{"formula": "Mg6GeO8", "sg": "Fm-3m", "xc": "r²SCAN", "highest polar longitudinal frequency [cm-1]": 721}
{"formula": "Ba3Hf2TiO9", "sg": "P-3m1", "xc": "r²SCAN", "highest polar longitudinal frequency [cm-1]": 795}
{"formula": "Bi3TaO7", "sg": "P-1", "xc": "r²SCAN", "highest polar longitudinal frequency [cm-1]": 704}
{"formula": "La2ZrSe5", "sg": "Pnma", "xc": "r²SCAN and r²SCAN+rVV10", "highest polar longitudinal frequency [cm-1]": 249}
{"formula": "lanthanum pentaphosphide", "sg": "P2_1/m", "xc": "r²SCAN", "highest polar longitudinal frequency [cm-1]": 496}
{"formula": "K3NaP2O6F2", "sg": "P-3m1", "xc": "r²SCAN", "highest polar longitudinal frequency [cm-1]": 1223}
{"formula": "2H-molybdenum(IV) sulfide", "xc": "r²SCAN and r²SCAN+rVV10", "highest polar longitudinal frequency [cm-1]": 471}
{"formula": "YAgTeSe", "sg": "P21", "xc": "r²SCAN and r²SCAN+rVV10", "highest polar longitudinal frequency [cm-1]": 218}
{"formula": "SrWN3", "sg": "P1", "xc": "r²SCAN", "highest polar longitudinal frequency [cm-1]": 982}
{"formula": "magnesium boronitride", "sg": "P6_3/m", "xc": "r²SCAN", "highest polar longitudinal frequency [cm-1]": 1115}
{"formula": "wurtzite aluminium arsenide", "xc": "r²SCAN", "highest polar longitudinal frequency [cm-1]": 398, "experiment": "AlAs (F-43m): zone-centre LO phonon = 402 cm⁻¹ (300 K)"}
{"formula": "vaterite-type gadolinium orthoborate", "sg": "C2/c", "xc": "r²SCAN and HSE06", "highest polar longitudinal frequency [cm-1]": 1186}
{"formula": "AgMgF6", "sg": "P-1", "xc": "r²SCAN and HSE06", "highest polar longitudinal frequency [cm-1]": 640}
{"formula": "SmZrF7", "sg": "P2_1", "xc": "r²SCAN", "highest polar longitudinal frequency [cm-1]": 635}
{"formula": "In7S10", "sg": "R32", "xc": "r²SCAN and r²SCAN+rVV10", "highest polar longitudinal frequency [cm-1]": 377}
{"formula": "NaSmSe2", "sg": "R-3m", "xc": "r²SCAN and r²SCAN+rVV10", "highest polar longitudinal frequency [cm-1]": 219}
{"formula": "double perovskite tricalcium tellurate", "xc": "r²SCAN", "highest polar longitudinal frequency [cm-1]": 747}
{"formula": "Tl3NbS4", "sg": "I-43m", "xc": "r²SCAN and r²SCAN+rVV10", "highest polar longitudinal frequency [cm-1]": 438}
{"formula": "CdI2-type GeI2", "sg": "P-3m1", "xc": "r²SCAN and r²SCAN+rVV10", "highest polar longitudinal frequency [cm-1]": 188}
{"formula": "strontium nitride hydride", "sg": "R-3m", "xc": "r²SCAN", "highest polar longitudinal frequency [cm-1]": 843}
{"formula": "Cs2TiGe3O9", "sg": "P63/m", "xc": "r²SCAN", "highest polar longitudinal frequency [cm-1]": 891}
{"formula": "Ca2P2Se6", "sg": "P21/c", "xc": "r²SCAN", "highest polar longitudinal frequency [cm-1]": 475}
{"formula": "InTaO3", "sg": "C2/m", "xc": "r²SCAN", "highest polar longitudinal frequency [cm-1]": 918}
{"formula": "HgBeTe2", "sg": "Cm", "xc": "r²SCAN and r²SCAN+rVV10", "highest polar longitudinal frequency [cm-1]": 461}
{"formula": "CrAsTe", "sg": "P2_13", "xc": "r²SCAN and PBEsol+U", "highest polar longitudinal frequency [cm-1]": 254}
{"formula": "Y3CuSiS7", "sg": "P6_3", "xc": "r²SCAN", "highest polar longitudinal frequency [cm-1]": 573}
{"formula": "K2NdP5O15", "sg": "Cc", "xc": "r²SCAN", "highest polar longitudinal frequency [cm-1]": 1327}
{"formula": "β-dipotassium chromate", "xc": "r²SCAN", "highest polar longitudinal frequency [cm-1]": 991}
{"formula": "MgAs2Te4", "sg": "R-3m", "xc": "r²SCAN and r²SCAN+rVV10", "highest polar longitudinal frequency [cm-1]": 262}
{"formula": "monoclinic FePO4", "sg": "P21/c", "xc": "r²SCAN+U and HSE06", "highest polar longitudinal frequency [cm-1]": 1241}
{"formula": "Dy3CuSiSe7", "sg": "P6_3", "xc": "r²SCAN", "highest polar longitudinal frequency [cm-1]": 450}
{"formula": "MgV(CO3)2", "sg": "R-3", "xc": "r²SCAN+U and HSE06", "highest polar longitudinal frequency [cm-1]": 1590}